| formula | case | method | remark | +4/+2 CTL referenced to the VBM of amorphous HfO2 [eV] |
|---|---|---|---|---|
| O vacancy with 2 added H atoms near the amorphous HfO2/amorphous SiO2 interface | d_int = 2.7 Å (in a-HfO2, from interface #1) | TASK | one site in one model; the passivant doesn't stay bonded at the defect; the same calculation in HSE06 missed its lab check | 1.93 |